DFT results

formula & symmetry & case & method & remark & net moment [μB per atom] \\
\hline
NbCo$_2$Ga (1 1 0) surface & No. 225 & 6.2 Å film & DFT-HSE06 & - & 0.71 \\
FeCoNi (0 0 1) surface & No. 62 & 7.4 Å film & HISS & - & 2.00 \\
Tl$_2$MnSnTe$_4$ (1 0 0) surface & No. 121 & 8.4 Å film & DFT-PBEsol & not the ground state & 0.62 \\
Ca$_3$FeN$_3$ (0 0 1) surface & No. 63 & 5.0 Å film & DFT-PBEsol & - & 0.42 \\
Ni$_8$N (1 1 1) surface & No. 225 & 4.1 Å film & optPBE-vdW & doubtful & 0.29 \\
Mg$_2$Zr$_6$Co$_5$Ru$_3$ & No. 6 & - & SOGGA & - & 0.09 \\
Mn$_3$IrSi & No. 198 & - & DFT-r2SCAN & - & 2.38 \\
Fe2CoPtB2 & Fmm2 & - & DFT-PBEsol & - & 0.87 \\
BaCoTe2O8 & C2/m & (100) surface, 8.5 Å film & PBEsol+SOC & - & 0.25 \\
Nb$_2$Co$_7$ & No. 12 & - & HSE03 & - & 1.23 \\
FeCo$_3$ (11$\bar{2}$0) surface & No. 166 & 7.4 Å film & DFT-r2SCAN & - & 2.13 \\
CeIr$_2$Ge$_2$ (1 0 0) surface & No. 129 & 8.4 Å film & DFT-r2SCAN & - & 0.07 \\
La$_3$CrAl$_3$Ge$_2$ (10$\bar{1}$0) surface & No. 189 & 6.2 Å film & DFT-PBEsol & - & 0.38 \\
SrCrNiP2 & I-4m2 & (100) surface, 15.2 Å film & DFT-PBEsol & doubtful & 0.17 \\
Co4Pt3Ni & Immm & (010) surface, 5.6 Å film & DFT-r2SCAN & - & 1.29 \\
CoNi$_3$Cu$_2$ & - & (0001)-cut slab, about 12 Å thick, with Pt for the outermost Ni & MS1 & - & 0.48 \\
Fe$_4$IrAl$_5$ & - & (110)-cut slab, about 8 Å thick, with In for the outermost Al & DFT-r2SCAN & - & 1.00 \\
RbK2OsO4 & I-4m2 & (100) surface, 6.3 Å film & WC & - & 0.12 \\
RuCoNi & C2/m & (100) surface, 20.9 Å film & HISS & - & 1.58 \\
Ti$_2$Cr$_2$Al$_7$Ga$_5$ & No. 121 & - & DFT-r2SCAN & - & 0.29 \\
Pt$_{12}$CoNi$_2$ & No. 87 & - & DFT-r2SCAN & - & 0.58 \\
UWB4 & Cmmm & - & AM05 & doubtful & 0.08 \\
GdPdAl (10$\bar{1}$0) surface & No. 189 & 6.2 Å film & DFT-PBEsol & - & 2.35 \\
Co$_2$PdNi$_4$ (11$\bar{2}$0) surface & No. 160 & 6.3 Å film & DFT-PBEsol & - & 0.97 \\